With DFT-PBEsol, we obtain for Mo a bulk elastic modulus of 280 GPa. Measurements on it find a bulk modulus of 261.2 GPa (bcc, polycrystal, 298 K).